DFT results

Crystal & Symmetry & Method & Result \\
\hline
tetragonal Na4PoS & I41/amd & r²SCAN shifted to the HSE06 gap with spin–orbit coupling & refractive index at long wavelengths 2.07; electronic permittivity 4.29; refractive index at 589 nm 2.34; birefringence at long wavelengths 0.001; birefringence at 589 nm 0.010; onset of direct absorption at 1 per μm 2.00 eV \\
Ruddlesden-Popper Zr2Ba3S7 & P42/mnm & r²SCAN+rVV10 shifted to the HSE06 gap & refractive index at long wavelengths 2.62; electronic permittivity 6.85; refractive index at 589 nm 2.99; birefringence at long wavelengths 0.018; birefringence at 589 nm 0.048; onset of direct absorption at 1 per μm 1.79 eV \\
rhombohedral Ag3Rb2CsSb2 & R-3m & r²SCAN+rVV10 shifted to the HSE06 gap & refractive index at long wavelengths 2.77; electronic permittivity 7.68; refractive index at 589 nm 3.58; birefringence at long wavelengths 0.080; birefringence at 589 nm 0.096; onset of direct absorption at 1 per μm 1.86 eV \\
trigonal RbBiSe2O8 & P-3 & r²SCAN shifted to the HSE06 gap & refractive index at long wavelengths 1.77; electronic permittivity 3.13; refractive index at 589 nm 1.81; birefringence at long wavelengths 0.045; birefringence at 589 nm 0.048; Abbe number 31 \\
pyroxene MnSrGe2O6 & - & r²SCAN+U shifted to the HSE06 gap & refractive index at long wavelengths 1.81; electronic permittivity 3.28; refractive index at 589 nm 1.84; birefringence at long wavelengths 0.050; birefringence at 589 nm 0.054; Abbe number 36 \\
monoclinic Na2ScCO7P & P21/m & r²SCAN shifted to the HSE06 gap & refractive index at long wavelengths 1.57; electronic permittivity 2.45; refractive index at 589 nm 1.58; birefringence at long wavelengths 0.085; birefringence at 589 nm 0.089; Abbe number 60 \\
tetragonal V2YYbO8 & I-4m2 & r²SCAN shifted to the HSE06 gap & refractive index at long wavelengths 1.90; electronic permittivity 3.60; refractive index at 589 nm 1.92; birefringence at long wavelengths 0.141; birefringence at 589 nm 0.149; Abbe number 50 \\
triclinic C16H20MnN6O8 & P-1 & r²SCAN+rVV10 shifted to the HSE06 gap & refractive index at long wavelengths 1.78; electronic permittivity 3.16; refractive index at 589 nm 1.82; birefringence at long wavelengths 0.408; birefringence at 589 nm 0.457; Abbe number 22 \\
rhombohedral NaCoC2O6 & R-3 & r²SCAN+U shifted to the HSE06 gap & refractive index at long wavelengths 1.90; electronic permittivity 3.61; refractive index at 589 nm 1.97; birefringence at long wavelengths 0.341; birefringence at 589 nm 0.386; Abbe number 17 \\
rhombohedral CuK3Te2 & R-3c & r²SCAN+rVV10 shifted to the HSE06 gap & refractive index at long wavelengths 1.97; electronic permittivity 3.90; refractive index at 589 nm 2.09; birefringence at long wavelengths 0.251; birefringence at 589 nm 0.316; Abbe number 11 \\
monoclinic Sr(SH)2·2H2O & C2/m & r²SCAN+rVV10 shifted to the HSE06 gap & refractive index at long wavelengths 1.76; electronic permittivity 3.10; refractive index at 589 nm 1.80; birefringence at long wavelengths 0.055; birefringence at 589 nm 0.062; Abbe number 32 \\
trigonal NbCoTe2 & P3m1 & r²SCAN+rVV10 shifted to the HSE06 gap & refractive index at long wavelengths 3.99; electronic permittivity 15.9; refractive index at 589 nm 4.04; birefringence at long wavelengths 0.663; birefringence at 589 nm 0.891; onset of direct absorption at 1 per μm 1.26 eV \\